Simulation summary

Pd<sub>2</sub>AsTe<sub>3</sub> (space group P-3m1, #164) | SG4 | energy of formation -0.30 eV/atom
manganese nickel germanide MnNiGe<sub>4</sub> (space group P4/mmm, #123) | SCAN (remark: doubtful: it includes the strain energy of another functional's geometry) | energy of formation -0.04 eV/atom